Computed values

In the lab, CaCl2 (Pnnm) shows a cohesive energy of 1217.4 kJ/mol (298.15 K, enthalpy of atomisation at 298 K). In the lab, CaCl2 (hydrophilite, Pnnm) shows a density of 2.15 g/cm³. We ran r2SCAN meta-GGA on CaCl2 (space group Pbcn) and found that its ρ is 2.21 g/cc, its energy above the lowest-energy combination of other phases is -253 meV/atom and its cohesive energy (E_coh) is 4.30 eV per atom.
When Sr2LaScO5 (space group C2) is calculated with r2SCAN meta-GGA, the ρ is 5.23 g/cc, the energy above the lowest-energy combination of other phases is 41 meV/atom and the cohesive energy (E_coh) is 6.27 eV per atom.
We ran r2SCAN meta-GGA on O2ScSr (space group #123) and found that its ρ is 4.47 g/cc, its energy above the lowest-energy combination of other phases is 115 meV/atom, its cohesive energy (E_coh) is 5.95 eV per atom and its DOS at the Fermi level is 0.14 per eV per atom.
When CN2OZn2 (space group #31) is calculated with r²SCAN+rVV10, the ρ is 4.37 g/cc, the energy above the lowest-energy combination of other phases is 34 meV/atom and the cohesive energy (E_coh) is 4.55 eV per atom.